First-principles data

Within MACE-MPA-0+D3(BJ) (machine-learned potential), C4H10N2O4 (space group P212121, no. 19) (-1% biaxial strain in the (001) plane) is found to have a strain energy of 0.262 meV/atom and a mean in-plane stress σ∥ (positive = tensile) of -0.509 GPa.

Cu2C3S3 (space group P-1) was studied in r2SCAN, where its formation energy equals -0.03 eV/atom.

Within PET-MAD-S 1.6 (machine-learned potential), Ga2Pd9Hf (space group P4/mmm, no. 123) is found to have a bulk modulus of 153 GPa.

Within TASK, Mg5Se4Te (space group I4/m, no. 87) (remark: doubtful) is found to have an effective mass of electrons of 0.33 m_0.

Within LDA+U, Zn2CdMgO4 (space group R3m, no. 160) is found to have an effective mass of electrons of 0.18 m_0.

Within rSCAN, Bi2SSe2 (space group C2/m, no. 12) (remark: doubtful: it includes the strain energy of another functional's geometry) is found to have a formation energy of -0.39 eV/atom.

InAlNi2Ca (space group I-4m2, no. 119) was studied in LAK, where its density of states N(E) averaged over approximately EF ± 0.2 eV equals 0.569 states/eV per atom.

WTa11 (space group Cmmm, no. 65) was studied in PBEsol, where its density of states N(E) averaged over approximately EF ± 0.4 eV equals 1.211 states/eV per atom.